In3Au3Sr (space group Pmmn, #59) / r2SCAN+rVV10 / elongation of the equilibrium shape 1 / flatness of the equilibrium shape 1.03 / share of the equilibrium shape on its main form of face 39 % / mean surface energy of the equilibrium shape 0.936 J/m² / formation energy of a 5 nm particle -0.380 eV per atom / sphericity of the equilibrium shape 0.95
Co9NdSi4 (space group I4/mcm, #140) / r²SCAN / elongation of the equilibrium shape 1.035 / flatness of the equilibrium shape 1 / share of the equilibrium shape on its main form of face 40 % / mean surface energy of the equilibrium shape 2.18 J/m² / formation energy of a 5 nm particle -0.187 eV per atom / sphericity of the equilibrium shape 0.98